DFT results

Formula  Space group  Functional  Result
BaCa2Mg2Sn2  R-3m  r2SCAN meta-GGA  5p-projected electron count per Ba site in the occupied bands 6.0; centroid of the occupied Ba 5p PDOS (E_F = 0) -14.51 eV; 5s-projected electron count per Sn site in the occupied bands 1.7; centroid of the occupied Sn 5s PDOS (E_F = 0) -7.66 eV; 5p-projected electron count per Sn site in the occupied bands 4.4; centroid of the occupied Sn 5p PDOS (E_F = 0) -2.20 eV
tetragonal Zr3Au2  P4/mmm  r2SCAN meta-GGA  4d-projected electron count per Zr site in the occupied bands 3.1; centroid of the occupied Zr 4d PDOS (E_F = 0) -1.79 eV; 5d-projected electron count per Au site in the occupied bands 9.5; centroid of the occupied Au 5d PDOS (E_F = 0) -5.18 eV
orthorhombic RbLiLa2O4  Cmcm  r2SCAN meta-GGA  4p-projected electron count per Rb site in the occupied bands 5.9; DOS-weighted average of E − E_VBM over occupied Rb 4p states -9.82 eV; 5d-projected electron count per La site in the occupied bands 1.2; DOS-weighted average of E − E_VBM over occupied La 5d states -1.57 eV; 4f-projected electron count per La site in the occupied bands 0.2; DOS-weighted average of E − E_VBM over occupied La 4f states -0.74 eV
RhCuB  Fdd2  r2SCAN meta-GGA  4d-projected electron count per Rh site in the occupied bands 8.2; centroid of the occupied Rh 4d PDOS (E_F = 0) -3.75 eV; 3d-projected electron count per Cu site in the occupied bands 9.7; centroid of the occupied Cu 3d PDOS (E_F = 0) -3.10 eV; 2p-projected electron count per B site in the occupied bands 2.5; centroid of the occupied B 2p PDOS (E_F = 0) -4.76 eV
orthorhombic YCoSn2  Cmcm  r2SCAN meta-GGA  5p-projected electron count per Sn site in the occupied bands 2.8; centroid of the occupied Sn 5p PDOS (E_F = 0) -3.48 eV
tetragonal BaPdGeSi2  I4mm  r2SCAN meta-GGA  4p-projected electron count per Ge site in the occupied bands 3.0; centroid of the occupied Ge 4p PDOS (E_F = 0) -3.29 eV; 3p-projected electron count per Si site in the occupied bands 2.8; centroid of the occupied Si 3p PDOS (E_F = 0) -3.33 eV
NiPd7Cu4  P-1  r2SCAN meta-GGA  3d-projected electron count per Ni site in the occupied bands 8.6; centroid of the occupied Ni 3d PDOS (E_F = 0) -2.36 eV; 4d-projected electron count per Pd site in the occupied bands 9.4; centroid of the occupied Pd 4d PDOS (E_F = 0) -2.67 eV; 3d-projected electron count per Cu site in the occupied bands 9.8; centroid of the occupied Cu 3d PDOS (E_F = 0) -2.17 eV
orthorhombic ordered Hf2.5Ti2.5Ge3  Amm2  r2SCAN meta-GGA  5d-projected electron count per Hf site in the occupied bands 3.1; centroid of the occupied Hf 5d PDOS (E_F = 0) -2.26 eV; 3d-projected electron count per Ti site in the occupied bands 2.9; centroid of the occupied Ti 3d PDOS (E_F = 0) -1.58 eV; 4s-projected electron count per Ge site in the occupied bands 1.3; centroid of the occupied Ge 4s PDOS (E_F = 0) -9.32 eV